HSE06 predicts that orthorhombic Ni₇Co₅ (Cmmm) has a DOS within ~0.4 eV of E_F of 0.331 states/eV per atom, an electron spin polarization in an energy window around E_F of -35.15 % and a largest single-site spin moment (m_max) of 2.208 μB.
r²SCAN predicts that cubic AlCoMn₂ (F-43m) (+1.5% (110) biaxial strain) has a volume of 13 Å^3/atom.
HSE06 predicts that orthorhombic Cu₃Au (Pmm2) (remark: doubtful: it includes the strain energy of another functional's geometry) has a formation enthalpy of 0.0 eV atom⁻¹. As measured, Cu3Au (phase not stated) has a formation enthalpy of -6.84 kcal/mol, or -0.0742 eV/atom (298.15 K).
HSE06 gives tetragonal ordered Zr₀.₅Ti₀.₅NiSi (P-4m2) a calculated VBM–CBM gap of 1.0 eV.
MS2 predicts that IrRe3 (Pm-3m) (remark: doubtful) has a DOS within ~0.2 eV of E_F of 0.676 states/eV per atom and a Fermi-surface average of v_F of 5.562 10⁵ m/s.
r²SCAN+D3(BJ) predicts that orthorhombic AgC₄As₃ (Ima2) has a formation enthalpy of 0.8 eV atom⁻¹.
MACE-MPA-0 (machine-learned potential) gives TiWAl10 (P312) (+1.5% biaxial strain in the (0001) plane) an E_strain of 5.006 meV per atom and an average in-plane stress (σ_xx + σ_yy)/2 (tensile > 0) of 3.335 GPa.
HSE06 predicts that FeRu4CoAl6 (Amm2) (remark: not the ground state; doubtful) has a volume of 13 Å^3/atom.
HSE06 predicts that orthorhombic Al₄CuNiRh₂ (Amm2) (in the Co₂NiCuAl₄ lattice) has a calculated VBM–CBM gap of 0.0 eV.
GGA-PBEsol gives tetragonal CuAg (P4/mmm) (-2% strain applied along the [100] axis) an E_strain of 1.903 meV per atom.
RPA@PBEsol gives rhombohedral NiIr₃ (R-3m) (remark: doubtful: it includes the strain energy of another functional's geometry) a formation enthalpy of 0.0 eV atom⁻¹.
HSE06 gives hexagonal NiCaPH (P6₃mc) a calculated VBM–CBM gap of 0.0 eV.
GGA-PBEsol predicts that monoclinic WNbGe₂Si₂ (C2/m) (+0.8% (001) biaxial strain) has a DOS within ~0.2 eV of E_F of 0.256 states/eV per atom, an E_strain of 2.134 meV per atom and an average in-plane stress (σ_xx + σ_yy)/2 (tensile > 0) of 3.125 GPa.
GGA-PBEsol predicts that rhombohedral AlGa₂Ni₄Lu (R-3m) (+0.5% (10-10) biaxial strain) has a volume of 14 Å^3/atom.
HSE06 predicts that AlGa2NAs2 (Imm2) has a calculated VBM–CBM gap of 0.4 eV.
revPBE0 predicts that rhombohedral Tl₃SeO₃F₃ (R3) (in the Tl₃TeO₃F₃ lattice) has a strong-absorption edge at α = 10 × 10⁴ cm⁻¹ of 4.306 eV, a reflectance R at λ = 589 nm of 9.656 %, an index of refraction at 589 nm of 1.902, an optical extinction coefficient at a wavelength of 589 nm of 0.000, an index of refraction at 193 nm of 2.228 and an optical extinction coefficient at a wavelength of 193 nm of 0.346.
HSE06 gives Li2Sc2SiS6 (Cc) a volume of 22 Å^3/atom.
r²SCAN predicts that trigonal InCuCo₃Sb (P3m1) has a net magnetization of 0.5 μ_B/atom.
optB86b-vdW gives rhombohedral ordered Cd₀.₂₅Zn₀.₇₅S₀.₅Te₀.₅ (R3m) a calculated VBM–CBM gap of 0.0 eV.
GGA-PBEsol predicts that tetragonal TcCa₂O₄ (I4/mmm) has a reflectance R at λ = 589 nm of 0.343 %, an index of refraction at 589 nm of 1.052, an optical extinction coefficient at a wavelength of 589 nm of 0.108, an index of refraction at 193 nm of 2.178 and an optical extinction coefficient at a wavelength of 193 nm of 1.043.
SOGGA11 gives tetragonal ZnPt₄Mn (P4/mmm) (remark: not the ground state) a net magnetization of 0.7 μ_B/atom.
HSE06 predicts that orthorhombic Cd₃GeS₃Te (Amm2) has a longest Te bond length in the first coordination shell of 2.868 angstrom.
PBEsol+DMFT predicts that tetragonal Ni₂MoMnTi₄ (P4/mmm) has a largest local d moment surviving at long times in the paramagnet of 0.313 μB, a maximum instantaneous local moment of a d shell of 1.935 μB and a mass enhancement m*/m of 1.258.
GGA-PBEsol predicts that tetragonal Pb₅InAg (P4/mmm) has a B_0 of 44 GPa.